DFT results

[PBE+rVV10L] quartz (silica) (#154) (remark: doubtful: it includes the strain energy of another functional's geometry): formation energy per atom = -2.84 eV per atom [measured: formation enthalpy = -910.94 kJ/mol, or -3.1471 eV/atom (alpha quartz)]
[DFT (PBE)] Co₃IrRu₃ (#156): formation energy per atom = 0.08 eV per atom
[MACE-MPA-0 (machine-learned potential)] NbZr2GeO8 (P-4m2): formation energy per atom = -2.74 eV per atom
[SCAN] ε-Cu3Sb (Pmmn) (remark: doubtful: it includes the strain energy of another functional's geometry): formation energy per atom = 0.07 eV per atom [measured: Cu3Sb (phase not stated): formation enthalpy = -2.5 kcal/mol (298 K)]
[SCAN] Sn₄PbS₅ (#139) (remark: doubtful: it includes the strain energy of another functional's geometry): formation energy per atom = -0.40 eV per atom
[SevenNet-l3i5 (machine-learned potential)] Os₂ScY₄Mg (#166): formation energy per atom = -0.09 eV per atom
[PET-MAD-S 1.6 (machine-learned potential)] AuCsF₂ (#166): formation energy per atom = -1.52 eV per atom
[DFT (PBE)] Fe2CuSb (I-42m): formation energy per atom = 0.22 eV per atom